DFT results

We ran r²SCAN+rVV10 on the reaction WCl5 → WCl4* + Cl* on bare TiN(100) (1.16 nm² cell) and found that its W-Cl distance at the transition state (a bond that the reaction breaks) is 3.32 Å, its lower bound on the transition state's imaginary frequency is 62 cm-1 and its zero-point correction to the transition-state energy (relative to the separated reactants) is 0.04 eV.